Simulation summary

K2YSbTe4 (space group P2/m, #10), neutral point defect Sb_Y, 32-atom cell by r²SCAN => average outward relaxation of the first-neighbor shell around the defect -0.010 Å, largest displacement of a host atom 0.030 Å
ordered InP0.4As0.6 (space group C2, #5) by r²SCAN => electron effective mass 0.03 m0
Mo2C (molybdenum hemicarbide) (space group Pnnm, #58), (010) face, 10.4 Å film by HISS => average DOS within approximately ±0.2 eV of the Fermi level 0.453 states/eV per atom
Mg3Y2Au4 (space group P-3m1, #164), (10-10) face, 16.4 Å film by GGA-PBEsol (remark: doubtful: the cells may differ in a second way, such as a distortion that only some of them made, so their differences needn't come from the stated change) => average DOS within approximately ±0.2 eV of the Fermi level 0.505 states/eV per atom
Fe3SnGe (space group R-3m), (10-11) surface, 17.0 Å film by PET-OMat-S (machine-learned potential) => surface formation energy 1.11 J/m2
Ti2NbCo2Al3 (space group Pmm2, #25), neutral point defect Nb_Al (next to 4 Al, 2 Nb and 6 Ti), 32-atom cell by r²SCAN => average DOS within approximately ±0.4 eV of the Fermi level 0.706 states/eV per atom, DOS spin polarization near EF 13.38 %, total spin moment per cell 5.771 Bohr magnetons, largest on-site spin moment 1.211 Bohr magnetons
Mg2RhAl4Ge2 (space group C2/m, #12), point defect In_Al, 1 in 16 by BLYP => average DOS within approximately ±0.4 eV of the Fermi level 0.258 states/eV per atom
Mn4CuS8 (space group F-43m, #216) by PET-OMat-S (machine-learned potential) (remark: not the ground state) => lowest Γ-point phonon frequency excluding acoustic modes (imaginary reported as negative) 128.4 1/cm
Y4Sb2PBi (space group P4/mmm, #123) by N12-SX (remark: doubtful: it includes the strain energy of another functional's geometry) => mixing energy relative to Y4Sb3Bi and Y4P3Bi in the Pm-3m structure 55.49 meV/atom
Cd4ZnSeTe4 (space group I-4m2), Al substituting for Cd (next to 4 Te), 1 in 20 by GGA-PBEsol (remark: doubtful) => ΔE_sub 0.66 eV
Pt5Ag3 (space group Amm2) by vdW-DF-cx (remark: doubtful: it includes the strain energy of another functional's geometry) => heat of formation 0.00 eV atom⁻¹
Hf5ZrSn2Ge (space group Amm2, #38) by r²SCAN => length of lattice vector a 3.803 Å, b 13.17 Å, unit-cell edge length c 7.623 Å, volumetric mass density 11.25 g/cc, ⟨dNN⟩ 2.838 Å, average distance from Zr to its 12 nearest neighbors 3.120 Å
AgSbGa2S5 (space group P3m1, #156) by PET-OMat-S+D3(BJ) (machine-learned potential) => elastic modulus C11 60.01 GPa, elastic modulus C12 27.94 GPa, elastic modulus C13 18.74 GPa, elastic modulus C33 57.75 GPa, elastic modulus C44 -4.76 GPa
Y2Ru3Ge5 (space group C2/c, #15), point defect Sn_Ge (4-fold site), 1 in 20 by r²SCAN+D3(BJ)-ATM => computed E_LUMO − E_HOMO 0.000 eV
Au7Ag5 (space group C2/m, #12), (010) face, 8.6 Å film by HSE (remark: doubtful) => average DOS within approximately ±0.2 eV of the Fermi level 0.287 states/eV per atom
In3Al3P5As (space group P1, #1) by MS-B86bl => computed widest gap in the density of states around EF 1.822 eV, computed E_LUMO − E_HOMO 1.822 eV
NbVMoSi (space group Ama2, #40) by vdW-DF3-opt2 (remark: doubtful: it includes the strain energy of another functional's geometry) => mixing energy relative to V2MoSi and Nb2MoSi in the P42/mmc structure 12.38 meV/atom
Fe3Ni4Ga (space group I4/mmm, #139), (100) face, 3.5 Å film by r²SCAN => magnetic moment per atom 1.45 μB/atom
La4GeSb, (001) film, about 9 Å thick (on the ordered crystal's own axes), with P for the outermost Sb by HSE (remark: doubtful) => average DOS within approximately ±0.2 eV of the Fermi level 1.167 states/eV per atom
La3IrPd2Sn3 (space group P-62m), neutral Sn interstitial, 27-atom cell by r²SCAN+SOC => average DOS within approximately ±0.4 eV of the Fermi level 0.330 states/eV per atom
ordered Si0.5Ge0.5 (space group Imm2, #44), neutral point defect Si_Ge (next to 3 Ge and 1 Si), 32-atom cell, Si-rich by optB86b-vdW (remark: doubtful: it includes the strain energy of another functional's geometry) => defect formation enthalpy ΔHf 0.03 eV
La2CrO6 (space group C2/c), (001) surface, 16.0 Å film by r²SCAN => surface formation energy 0.72 J/m2
HfNi2Si2 (space group I4/mmm, #139), (100) face, 7.4 Å film by r²SCAN => ⟨dNN⟩ 2.336 Å, height difference between the highest and lowest nuclei in the film 6.017 Å, min. internuclear distance 2.211 Å
CsKCdPbO4 (space group P2/m, #10) by GGA-PBEsol => average volume per atom 16.7 Å3/atom
Ni (space group Fm-3m), neutral Ni vacancy, 27-atom cell, from the pure elements by r²SCAN => defect formation enthalpy ΔHf 1.55 eV [observed: Ni (Fm-3m): vacancy formation energy = 160 kJ/mol (approximate, quenched resistivity)]
ordered Hf0.75Ti0.25Bi (space group Pmmn, #59) by OFR2 => average DOS within approximately ±0.4 eV of the Fermi level 0.792 states/eV per atom
CrAg8 (space group I4/mmm, #139), (001) face, 4.1 Å film by HSE => magnetic moment per atom 0.55 μB/atom
LaCuAuGe2 (space group I-4m2, #119), (100) face, 6.4 Å film by GGA-PBEsol => average DOS within approximately ±0.2 eV of the Fermi level 0.591 states/eV per atom
Sc4TiN5 (space group I4/mmm, #139), neutral point defect V_Ti, 50-atom cell by r²SCAN => average outward relaxation of the first-neighbor shell around the defect 0.204 Å, largest displacement of a host atom 0.217 Å
wurtzite aluminium nitride, point defect Pd_Al, 1 in 36 by HSE (remark: doubtful: it includes the strain energy of another functional's geometry) => ΔE_sub 7.33 eV
AgNCO (space group R-3, #148) by OFR2 (remark: doubtful: it includes the strain energy of another functional's geometry) => heat of formation 0.36 eV atom⁻¹
Cs2TlMnCl6, film, in (110) orientation,, about 8 Å thick (on the ordered crystal's own axes) by r²SCAN => largest on-site spin moment 3.736 Bohr magnetons